Computed values

Ba6In2O9 (I4/m) (start: r²SCAN) was studied in GW (G₀W₀@r2SCAN), where its theoretical band-gap energy equals 4.31 eV. Within G0W0 with spin-orbit coupling, Li5Ga11Sb6SiSe9S3 (P1) is found to have a theoretical band-gap energy of 2.09 eV. Ba2PbZrO6 (R-3) was studied in HSE06, where its theoretical band-gap energy equals 3.74 eV. CsZr2N3 (I4/mmm) was studied in HSE06, where its theoretical band-gap energy equals 1.88 eV. Within r2SCANh, CeAl2N3 (cerium aluminum nitride) (Cmc21) is found to have a theoretical band-gap energy of 1.52 eV. TlSe-type TlInSe2 was studied in r2SCAN+rVV10, where its theoretical band-gap energy equals 0.92 eV. Measurements on it find a band gap of 1.2 eV (indirect). Ag2HgSiSeS3 (Cm) was studied in HSE06, where its theoretical band-gap energy equals 1.35 eV. Within HSE06, SrTi2O5 (Cmcm) is found to have a theoretical band-gap energy of 4.92 eV. Within HSE06, Cs4MgS3 (cesium magnesium sulfide) (P-1) is found to have a theoretical band-gap energy of 3.45 eV. Within HSE06, Zn3Ti2O7 (zinc titanium oxide) (Cmc21) is found to have a theoretical band-gap energy of 4.25 eV. PdTe15S7O52(SO4) (P1) was studied in HSE06, where its theoretical band-gap energy equals 2.68 eV. Within r²SCAN, beta-Mg3As2 (P-3m1) is found to have a theoretical band-gap energy of 1.40 eV. As measured, Mg3As2 (cubic, Ia-3) has a band gap of 2.6 eV.